Simulation summary

HSE06 on r2SCAN geometries run on a-Ga-Zn-O (cation ratio Ga:Zn = 5:1), Ga atom (bonded to 5 O; 3.66 Å from the defect) at an O vacancy holding one H (charge -1; as H on metal; the missing O was bonded to 3 Ga; nearest metals Ga at 1.5 Å, Ga at 1.5 Å, Ga at 1.8 Å, Ga at 3.3 Å and Ga at 3.5 Å) (remark: such values missed their lab check; a learned potential made the glass; metals trap two of the electrons; the sign means little, as η is near 1) finished: quadrupole coupling C_Q of ⁷¹Ga = 8.0 MHz